Computed values

According to r²SCAN, InP (110) [F-43m, #216] (bulk cleaved between atomic layers separated by 2.09 Å, 18.8 Å slab with In and P in each outermost layer, after relaxation in the 1×1 in-plane cell) (remark: may be a surface state) has a depth of the highest filled level below the vacuum level of 5.39 eV. According to r2SCAN+rVV10, WSe<sub>2</sub> (0001) [P6<sub>3</sub>/mmc, #194] (2H polytype, 26.3 Å slab, relaxed in the 1×1 cell, cut between atomic planes 3.25 Å apart, with Se outermost on both sides) (remark: may be a surface state) has a depth of the highest filled level below the vacuum level of 5.09 eV. According to r²SCAN, cleavage through a sheet of Zn on Si sites in the (111) plane of Si [Fd-3m] (1.95 Zn per nm² or 1 per 4 primitive cells of the plane, neutral cell, cut between atomic planes 2.36 Å apart, with Zn on the relaxed surface after cleaving) (remark: may depend on the slab's thickness; may be a surface state) has a depth of the highest filled level below the vacuum level (of the face with Zn) of 4.88 eV. According to r²SCAN, brittle cleavage on a (10-10) plane containing an interstitial lithium layer in AlN [P6<sub>3</sub>mc, #186] (WZ structure, 1 Li per 4 primitive 2D cells (1.62 per nm²), cell charge q = 0, cut where the layer spacing is 1.79 Å, Al and N outermost on each face, Li on the cleaved face after relaxation) (remark: may depend on the slab's thickness; may be a surface state) has a depth of the highest filled level below the vacuum level (of the face with Li) of 3.30 eV. At the r²SCAN level, Al<sub>2</sub>O<sub>3</sub> (01-12) [R-3c, #167] (α-Al2O3 structure type, 17.4 Å slab optimized in a (1×1) cell, interlayer distance 1.35 Å at the cut, top and bottom terminated by O) (remark: may be a surface state) shows a depth of the highest filled level below the vacuum level of 6.56 eV. According to r²SCAN, TiO<sub>2</sub> (110) [P4<sub>2</sub>/mnm, #136] (structure type: rutile, slab thickness: 16.3 Å, surface cell: 1×1 (relaxed), atomic plane spacing at cut: 0.71 Å, termination: O (both sides)) (remark: may depend on the slab's thickness; may be a surface state) has a depth of the highest filled level below the vacuum level of 7.59 eV. At the r²SCAN level, the (211) surface of NaCl [Fm-3m] (16.0 Å slab, relaxed in the 1×1 cell, cut between atomic planes 1.14 Å apart, with Na and Cl outermost on both sides) (remark: may be a surface state) shows a depth of the highest filled level below the vacuum level of 7.00 eV. According to r²SCAN, C (111) [Fd-3m, #227] (slab t = 18.5 Å, (1×1) relaxed, layer spacing at cut d = 1.54 Å) (remark: may be a surface state) has a depth of the highest filled level below the vacuum level of 4.70 eV. According to r²SCAN, ZnS (110) [F-43m, #216] (bulk cleaved between atomic layers separated by 1.91 Å, 19.1 Å slab with Zn and S in each outermost layer, after relaxation in the 1×1 in-plane cell) (remark: may be a surface state) has a depth of the highest filled level below the vacuum level of 6.32 eV. According to r²SCAN, AlAs (110) [F-43m, #216] (bulk cleaved between atomic layers separated by 2.01 Å, 18.1 Å slab with Al and As in each outermost layer, after relaxation in the 1×1 in-plane cell) (remark: may be a surface state) has a depth of the highest filled level below the vacuum level of 5.62 eV. According to r²SCAN, GaP (110) [F-43m, #216] (bulk cleaved between atomic layers separated by 1.93 Å, 19.3 Å slab with Ga and P in each outermost layer, after relaxation in the 1×1 in-plane cell) (remark: may be a surface state) has a depth of the highest filled level below the vacuum level of 5.53 eV.